Computed values

Mg1 Pb1 Se1 Te1 (R3m), (11$\bar{2}$0)-oriented surface, 4.3 Å film | DFT (PBE) | ionization potential 5.2 eV
Cu1 In1 Te2 (P$\bar{4}$m2), sheet, 2 layers | HSE06 hybrid DFT | ionization potential 4.9 eV